First-principles data

Task: estimate the LDA result for layered hexagonal Al<sub>0.75</sub>Sc<sub>0.25</sub>N doped with 16.7 cat% In, held flat (stress-free, one quasi-random Al28Sc12In8N48 cell) (remark: not checked against measurements).
Answer: lattice constant a 3.443 Å and lattice constant c 4.349 Å

Q: What does transition-state theory on optB88-vdW//r²SCAN+rVV10 give for bis(ethylbenzene)molybdenum adsorbed on a full inhibitor layer of bis(dimethylamino)dimethylsilane (bound by SiMe2(NMe2)2 → SiC4H12N* + C2H6N*; 1.3 per nm²) on bare W(110) (1.48 nm² cell) (remark: not checked against measurements; a structure isn't fully relaxed; with estimated vibrations)?
A: The Arrhenius activation energy of molecular desorption (250 °C) is 0.87 eV, the log10 of the rate constant of molecular desorption in s⁻¹ (150 °C) is 8.1, the log10 of the rate constant of molecular desorption in s⁻¹ (250 °C) is 10.1 and the log10 of the rate constant of molecular desorption in s⁻¹ (350 °C) is 11.4.

Q: What does r²SCAN ΔSCF on r²SCAN+rVV10 geometries give for a C atom (bonded to 3 H and N; one of 2 alike) of intact adsorbed SiMe3(NMe2) on bare α-Al2O3(0001) (coverage 0.73 per nm²) (remark: not checked against measurements)?
A: The core-level C 1s binding-energy shift (relative to C bonded to 3 H and N in gaseous SiMe3(NMe2)) is -0.11 eV, the initial-state part of the C 1s shift (relative to C bonded to 3 H and N in gaseous SiMe3(NMe2)) is 0.87 eV and the final-state (screening) part of the C 1s shift (relative to C bonded to 3 H and N in gaseous SiMe3(NMe2)) is -0.98 eV.

Q: What does PBEsol on HSE06 geometries give for a V<sub>In</sub>-V<sub>P</sub> pair in zincblende InP in F-43m, No. 216 (charge -1, spin 1/2, about C3v symmetry, nucleus: In with 4 P at 2.56 to 2.58 Å, 4.01 Å from the atom with the most spin, mean of 6 alike) (remark: this charge is never the stable one)?
A: The net spin on the atom (in its Voronoi cell) is 0.006 electrons.